* thermal ALD of Mo on Mo(110) from MoCl4, then NH3, doses: 10 Pa for 2 s then 100 Pa for 10 s, with 5 s purges: a mean-field microkinetic model on RPBE//rev-vdW-DF2 (worse than guessing on published processes) (remark: this model missed its lab check; etching; that may be false, as this functional puts deposition too far uphill; etching may be this functional's error) net Mo growth per cycle at 400 °C -1.9 atoms/nm²